| Crystal | System | Theory | Remark | Sole stable charge state within the Si$_{0.75}$Ge$_{0.25}$ band gap [e] |
|---|---|---|---|---|
| P on Si's site near the interface of SiO2 on Si0.75Ge0.25(001) strained to Si | 1.1 Å into the amorphous SiO2 from interface 1, at a site bonded to 4 O | DFT (r2SCAN) | one site in one model; shallow levels aren't counted | 1 |